{"compound": "WSnS4", "space_group": "P3m1", "method": "rev-vdW-DF2", "calculated density [g/cm³]": 5.811, "average nearest-neighbour interatomic distance [angstrom]": 2.500, "unit-cell parameter a [angstrom]": 3.471, "lattice constant c [angstrom]": 11.80, "average of the 3 shortest interatomic distances from the S site [angstrom]": 2.501}